{"compound": "Cs₄Sn₂BrCl₃I₄", "space_group": "C2/m", "method": "TM", "remark": "doubtful: it includes the strain energy of another functional's geometry", "energy of mixing from Cs2SnCl2I2 and Cs2SnBr2I2 in the I4/mmm structure [meV/atom]": 1.268}
{"compound": "Cs₂SnBrClI₂", "space_group": "C2/m", "method": "TM", "remark": "doubtful: it includes the strain energy of another functional's geometry", "energy of mixing from Cs2SnCl2I2 and Cs2SnBr2I2 in the I4/mmm structure [meV/atom]": 2.288}
{"compound": "Cs4Sn2Br3ClI4", "space_group": "C2/m", "method": "B1WC", "remark": "doubtful: it includes the strain energy of another functional's geometry", "energy of mixing from Cs2SnCl2I2 and Cs2SnBr2I2 in the I4/mmm structure [meV/atom]": 0.627}